orthorhombic HgCdSSe in No. 25 was studied in DFT (PBE), where its formation energy per atom equals -0.4 eV atom⁻¹. orthorhombic RuCu3Al8 intermetallic in No. 21 (-1% biaxial strain in the (010) plane) was studied in DFT-LDA, where its unit-cell parameter a equals 4.827 Å, its b lattice parameter equals 8.466 Å, its c equals 8.394 Å, its D_calc equals 4.915 g/cm^3, its average distance from each atom to its closest neighbor equals 2.490 Å and its shortest bond length from Ru to its first coordination sphere equals 2.413 Å.